| crystal | system | functional | remark | surface segregation energy, layer 6 to layer 1, with the Cl on the top-layer site desorbed as ½ Cl2 (negative if favorable) [eV] |
|---|---|---|---|---|
| Cl-covered Ge(110) | neutral Al atom on Ge's site, 1.36 nm² cell | RPBE//r2SCAN+rVV10 | r2SCAN+rVV10 missed its lab check; includes a rearrangement of the surface; includes the strain of a crowded layer | 0.31 |